{"formula": "SrCoO6I", "sg": "P312, No. 149", "xc": "GGA-PBEsol", "electron band mass [m_0]": 1.94}
{"formula": "CsRbIBr", "sg": "Imm2, No. 44", "xc": "TASK", "electron band mass [m_0]": 0.42}
{"formula": "InAlS2", "sg": "Pnma, No. 62", "xc": "LDA", "electron band mass [m_0]": 0.23}
{"formula": "PdGeS4", "sg": "P2/m, No. 10", "xc": "optPBE-vdW", "electron band mass [m_0]": 0.38}
{"formula": "In2Al3P3Sb2", "sg": "R3m, No. 160", "xc": "HSE", "remark": "doubtful", "electron band mass [m_0]": 0.14}
{"formula": "Ca4P2IBr", "sg": "P2/m, No. 10", "xc": "GGA-PBEsol", "remark": "doubtful", "electron band mass [m_0]": 0.44}
{"formula": "KRbLaYTe3S", "sg": "Pm", "xc": "HSE", "remark": "doubtful", "electron band mass [m_0]": 0.58}
{"formula": "Zn2GeSiN4", "sg": "Pm", "xc": "SG4", "electron band mass [m_0]": 0.20}
{"formula": "SrY2F8", "sg": "C2/m", "xc": "rev-vdW-DF2", "electron band mass [m_0]": 0.86}
{"formula": "K3AgO2", "sg": "Ibam, No. 72", "xc": "r2SCAN+D3(BJ)", "electron band mass [m_0]": 0.74}
{"formula": "Al4HfTiO10", "sg": "Amm2, No. 38", "xc": "r2SCAN+D3(BJ)", "electron band mass [m_0]": 3.98}
{"formula": "Rb2PdH6", "sg": "Fm-3m, No. 225", "xc": "r²SCAN", "electron band mass [m_0]": 0.70}